Task: estimate the r2SCAN result for MoSb2Zr6 [No. 189].
Answer: orbital-resolved DOS at E_F for Zr 4d (eV⁻¹ per Zr atom) 0.70, orbital-resolved DOS at E_F for Mo 4d (eV⁻¹ per Mo atom) 0.53, orbital-resolved DOS at E_F for Sb 5s (eV⁻¹ per Sb atom) 0.007 and orbital-resolved DOS at E_F for Sb 5p (eV⁻¹ per Sb atom) 0.078

Q: What does r2SCAN give for Zr3PdPt2In3 [P-62m]?
A: The orbital-resolved DOS at E_F for Zr 4d (eV⁻¹ per Zr atom) is 0.50, the orbital-resolved DOS at E_F for Pd 4d (eV⁻¹ per Pd atom) is 0.076, the orbital-resolved DOS at E_F for Pt 5d (eV⁻¹ per Pt atom) is 0.16, the orbital-resolved DOS at E_F for In 5s (eV⁻¹ per In atom) is 0.014 and the orbital-resolved DOS at E_F for In 5p (eV⁻¹ per In atom) is 0.11.

Task: estimate the r2SCAN result for Y12Ni6Sb [Im-3].
Answer: orbital-resolved DOS at E_F for Y 4d (eV⁻¹ per Y atom) 0.90, orbital-resolved DOS at E_F for Ni 3d (eV⁻¹ per Ni atom) 0.47, orbital-resolved DOS at E_F for Sb 5s (eV⁻¹ per Sb atom) 0.031 and orbital-resolved DOS at E_F for Sb 5p (eV⁻¹ per Sb atom) 0.23

Task: estimate the r2SCAN result for Ta5Cr4Rh [P4/mmm].
Answer: orbital-resolved DOS at E_F for Ta 5d (eV⁻¹ per Ta atom) 0.32, orbital-resolved DOS at E_F for Cr 3d (eV⁻¹ per Cr atom) 0.71 and orbital-resolved DOS at E_F for Rh 4d (eV⁻¹ per Rh atom) 0.42

Task: estimate the r2SCAN result for CuFe2Pt3 [No. 123].
Answer: orbital-resolved DOS at E_F for Fe 3d (eV⁻¹ per Fe atom) 0.88, orbital-resolved DOS at E_F for Pt 5d (eV⁻¹ per Pt atom) 0.31 and orbital-resolved DOS at E_F for Cu 3d (eV⁻¹ per Cu atom) 0.20

Task: estimate the r2SCAN result for Pd3PtSc [No. 12].
Answer: orbital-resolved DOS at E_F for Sc 3d (eV⁻¹ per Sc atom) 0.34, orbital-resolved DOS at E_F for Pd 4d (eV⁻¹ per Pd atom) 0.40 and orbital-resolved DOS at E_F for Pt 5d (eV⁻¹ per Pt atom) 0.59

Task: estimate the r2SCAN result for Sc7Zr2 [No. 162].
Answer: orbital-resolved DOS at E_F for Sc 3d (eV⁻¹ per Sc atom) 1.01 and orbital-resolved DOS at E_F for Zr 4d (eV⁻¹ per Zr atom) 0.76

Q: What does r2SCAN give for CuInRh2Sc4 [No. 166]?
A: The orbital-resolved DOS at E_F for Sc 3d (eV⁻¹ per Sc atom) is 0.56, the orbital-resolved DOS at E_F for Rh 4d (eV⁻¹ per Rh atom) is 0.43, the orbital-resolved DOS at E_F for Cu 3d (eV⁻¹ per Cu atom) is 0.12, the orbital-resolved DOS at E_F for In 5s (eV⁻¹ per In atom) is 0.039 and the orbital-resolved DOS at E_F for In 5p (eV⁻¹ per In atom) is 0.45.

Task: estimate the r2SCAN+rVV10 result for Ge2Ni11Se4 [No. 99].
Answer: orbital-resolved DOS at E_F for Ni 3d (eV⁻¹ per Ni atom) 0.50, orbital-resolved DOS at E_F for Ge 4s (eV⁻¹ per Ge atom) 0.010, orbital-resolved DOS at E_F for Ge 4p (eV⁻¹ per Ge atom) 0.16 and orbital-resolved DOS at E_F for Se 4p (eV⁻¹ per Se atom) 0.36

Task: estimate the r2SCAN result for Al3TaV4 [No. 47].
Answer: orbital-resolved DOS at E_F for Ta 5d (eV⁻¹ per Ta atom) 0.60, orbital-resolved DOS at E_F for V 3d (eV⁻¹ per V atom) 0.72 and orbital-resolved DOS at E_F for Al 3p (eV⁻¹ per Al atom) 0.12

Q: What does r2SCAN give for In6Ni6Sc [No. 71]?
A: The orbital-resolved DOS at E_F for Sc 3d (eV⁻¹ per Sc atom) is 0.99, the orbital-resolved DOS at E_F for Ni 3d (eV⁻¹ per Ni atom) is 0.58, the orbital-resolved DOS at E_F for In 5s (eV⁻¹ per In atom) is 0.036 and the orbital-resolved DOS at E_F for In 5p (eV⁻¹ per In atom) is 0.33.

Q: What does r2SCAN give for InSiY2 [No. 11]?
A: The orbital-resolved DOS at E_F for Y 4d (eV⁻¹ per Y atom) is 0.97, the orbital-resolved DOS at E_F for In 5s (eV⁻¹ per In atom) is 0.010, the orbital-resolved DOS at E_F for In 5p (eV⁻¹ per In atom) is 0.32 and the orbital-resolved DOS at E_F for Si 3p (eV⁻¹ per Si atom) is 0.16.